Calculated properties

Calculations on the (121) surface of YNiO3 (Pnma) (ending in O over 4 O and Y) with r²SCAN yield a specific surface energy of 1.76 J/m².
With r²SCAN, we obtain for the (10-12) facet of V5P3 (P6_3/mcm, hexagonal) (P termination above V) a specific surface energy of 1.59 J/m².
With r²SCAN, we obtain for the (001) facet of Ca2Cu2Ga (Immm, orthorhombic) (Ca termination above Cu2Ga) a specific surface energy of 0.75 J/m².
With r²SCAN, we obtain for the (11-20) facet of Gd2Tl (P6_3/mmc, hexagonal) (Gd2Tl termination above Gd2Tl) a specific surface energy of 0.90 J/m².
Calculations on the (20-1) facet of Ca3PtZn3 (C2/m, monoclinic) (Ca termination above Ca, Ca and Zn) with r²SCAN yield a specific surface energy of 0.55 J/m².
Calculations on the (10-10) surface of Tl3AsO4 (P63) (ending in Tl over O and Tl) with r²SCAN yield a specific surface energy of 0.16 J/m².
With r²SCAN, we obtain for the (10-11) surface of Sc2Co3Ir (R-3m) (ending in half a plane of Co over Sc) a specific surface energy of 2.12 J/m².
Calculations on the (130) facet of SrIr4B4 (P4_2/n, tetragonal) (B termination above B and Ir) with r²SCAN yield a specific surface energy of 1.54 J/m².
With r²SCAN, we obtain for the (100) surface of IrTe2 (C2/m) (ending in Te over Ir) a specific surface energy of 0.59 J/m².
Calculations on the (100) facet of NaGaH4 (Cmcm, orthorhombic) (H termination above NaGaH2) with r²SCAN yield a specific surface energy of 0.11 J/m².
Calculations on the (010) facet of SrCaSn2O6 (Pmn2_1, orthorhombic) (2 O termination above SrO) with r²SCAN yield a specific surface energy of 1.43 J/m².
Calculations on the (10-11) facet of Y5Sn3 (P6_3/mcm, hexagonal) (Y termination above Sn) with r²SCAN yield a specific surface energy of 1.16 J/m².